DFT results

RPBE on rescaled r²SCAN geometries run on MoP [#187], unsupported 1.12-nm-thick nanosheet with (10-10) faces, made, asymmetric slab of 8 atomic layers, ordered Cl adlayer (9.7 atoms/nm²) on the P-terminated top surface (remark: not checked against measurements; the adsorbed atoms are so close that they probably repel and overlap) finished: adsorption energy per Cl atom relative to ½ Cl2 (negative = bound, no ZPE) = -0.82 eV
ωB97M-V//ωB97X-D3(BJ) run on the gas-phase dissociation P(tBu)Cl2 → P(tBu)Cl + Cl (remark: not checked against measurements) finished: bond dissociation energy D_0 = 3.56 eV
r²SCAN on r²SCAN+rVV10 geometries run on bare TiN(100), C atom (bonded to 3 H and Si; one of 2 alike) of intact adsorbed SiMe2(NMe2)2, coverage 0.86 per nm² (remark: the hole is probably overscreened in this small cell) finished: Q_Bader of C (final state, incl. core-hole charge) = -1.52 e, extra electrons in the adsorbate's Bader volumes with the core hole relative to the ground state (overestimate of charge transfer) = 0.68
LAK on r²SCAN geometries run on amorphous indium gallium oxide with an atomic In:Ga ratio of 1:5, O atom (neighbours Ga at 1.85 Å (which has 3 O), Ga at 1.86 Å (4 O), Ga at 1.97 Å (5 O); 2.99 Å from the defect) at an O vacancy (charge +1; the missing O was bonded to 4 Ga; nearest metals Ga at 1.9 Å, Ga at 2.2 Å, Ga at 2.3 Å, Ga at 2.4 Å and Ga at 3.5 Å) (remark: not checked against measurements; a learned potential made the glass; it may ionize in a larger cell; this form is never the stable one in HSE06) finished: ¹⁷O Fermi contact term = -67.6 MHz, principal value of A(¹⁷O) with the smallest magnitude = -60.6 MHz, principal value of A(¹⁷O) with the second-largest magnitude = -60.7 MHz, largest-magnitude principal value of the ¹⁷O hyperfine tensor = -81.6 MHz